First-principles data

[DFT (PBEsol)] Si₂GeSn in #160: lowest zone-centre optic mode frequency (negative when imaginary) = 66.32 cm⁻¹
[PET-OMAD-S (machine-learned potential)] Cd₃SSeTe in #44: lowest zone-centre optic mode frequency (negative when imaginary) = 32.93 cm⁻¹
[DFT (PBE)] Cu₃TeS₃Cl in #160, (0001) biaxial strain, ε_∥ = +1.6%, ε_⊥ = 0: lowest zone-centre optic mode frequency (negative when imaginary) = 59.66 cm⁻¹
[DFT (PBE)] Pb₂SSe in #166, (112̄0) biaxial strain, ε = +2%: lowest zone-centre optic mode frequency (negative when imaginary) = -43.03 cm⁻¹
[PBE+D3(BJ)] ZrSnS4 in P2/m, -1% uniaxial strain along [001]: lowest zone-centre optic mode frequency (negative when imaginary) = 41.21 cm⁻¹
[PBE+D3] 3C-SiC, (001) biaxial strain, ε = -3%: lowest zone-centre optic mode frequency (negative when imaginary) = 814.1 cm⁻¹
[DFT (PBE)] WMoO₆ in #99, (001) biaxial strain, ε_∥ = -2.4%, ε_⊥ = 0: lowest zone-centre optic mode frequency (negative when imaginary) = -302.4 cm⁻¹
[GFN1-xTB (tight binding)] Sn₂GeSi₅ in #35: lowest zone-centre optic mode frequency (negative when imaginary) = 50.99 cm⁻¹
[MACE-MPA-0 (machine-learned potential)] PrKH₂ in #164: lowest zone-centre optic mode frequency (negative when imaginary) = -43.20 cm⁻¹
[GFN1-xTB (tight binding)] wurtzite AlAs in P63mc: lowest zone-centre optic mode frequency (negative when imaginary) = 38.24 cm⁻¹
[PET-OMat-S (machine-learned potential)] wurtzite BAs: lowest zone-centre optic mode frequency (negative when imaginary) = 129.4 cm⁻¹
[DFT (PBEsol)] ZrSnCa₂O₆ in #225, at 20 GPa: lowest zone-centre optic mode frequency (negative when imaginary) = -280.9 cm⁻¹